PBE+D3(BJ) predicts that cubic tin(IV) sulfide (SnS2) [Fd-3m] has a lattice constant a of 10.35 Å, a calculated density of 4.381 g/cc, a mean nearest-neighbour (NN) spacing of 2.580 Å and a closest interatomic contact involving tin of 2.580 Å. As measured, SnS2 (berndtite, P-3m1) has a density of 4.5 g/cm³ (synthetic).
GGA-PBEsol gives monoclinic ZrV3O8 [C2/m] (uniaxially strained by -1% along [010]) a lattice constant a of 9.176 Å, a unit-cell parameter b of 5.856 Å, a length of lattice vector c of 4.637 Å, a calculated density of 4.960 g/cc, a mean nearest-neighbour (NN) spacing of 1.919 Å and a shortest center-to-vertex distance in the Zr coordination polyhedron of 2.066 Å.
PBE+U predicts that rhombohedral Ca2PbV2O8 [R3m] has a lattice constant a of 5.725 Å and a length of lattice vector c of 19.35 Å.
PBE+U gives tetragonal Sr2NiSi2O7 [P-421m] a lattice constant a of 8.096 Å and a length of lattice vector c of 5.205 Å.
GGA-PBEsol gives orthorhombic AgCu4NiSn2 [Amm2] (under biaxial strain of -0.5% in the (100) plane) a lattice constant a of 4.376 Å, a unit-cell parameter b of 5.489 Å, a length of lattice vector c of 9.501 Å, a calculated density of 9.579 g/cc, a mean nearest-neighbour (NN) spacing of 2.629 Å and a shortest center-to-vertex distance in the Ni coordination polyhedron of 2.644 Å.
GGA-PBEsol predicts that Hf4ZrN5 [R-3m] (at 5 GPa) has a lattice constant a of 3.162 Å, a length of lattice vector c of 38.90 Å, a calculated density of 12.94 g/cc, a mean nearest-neighbour (NN) spacing of 2.229 Å, a shortest center-to-vertex distance in the N coordination polyhedron of 2.210 Å and a largest N–ligand distance in the first coordination shell of 2.276 Å.
GGA-PBE gives orthorhombic Hf2ZrTi2N5 [Imm2] a lattice constant a of 3.152 Å, a unit-cell parameter b of 4.461 Å, a length of lattice vector c of 15.74 Å, a calculated density of 9.211 g/cc and a mean nearest-neighbour (NN) spacing of 2.211 Å.
GGA-PBE gives cubic Ti4CoNi [F-43m] a lattice constant a of 11.25 Å.